First-principles data

Within RPBE//r2SCAN+rVV10, bare Nb(110) following oxygen adsorption, 19.6 × 10¹⁴ cm⁻² O added (0.92 nm² supercell) (remark: a rebuilt layer, which a real surface needn't reach; r2SCAN+rVV10 missed its lab check on level shifts) is found to have an electron work function of 4.23 eV and a work function change relative to the unmodified surface of -0.16 eV. initially bare Ru(0001), after adsorbing 5.3 I per nm² (0.76 nm² cell) was studied in RPBE//r2SCAN+rVV10 (remark: r2SCAN+rVV10 missed its lab check on level shifts), where its electron work function equals 3.92 eV and its work function change relative to the unmodified surface equals -0.87 eV. A free-standing (100) nanofilm (thickness 0.23 nm) of hafnium nitride [No. 225] (1-atomic-layer slab) was studied in r2SCAN (remark: this method missed its lab check on elements' work functions; magnetic here, unlike the bulk, perhaps spuriously), where its Φ equals 3.79 eV. Within rev-vdW-DF2, molecularly adsorbed 1,3-cyclohexadiene on Rh (100) (1.82 nm² cell, chd: 1,3-cyclohexadiene) (remark: a forced packing, past saturation) is found to have a Φ at 3.3 adsorbates per nm² of 3.71 eV and an average net Bader charge on each adsorbate at 3.3 nm^-2 of -0.25 e.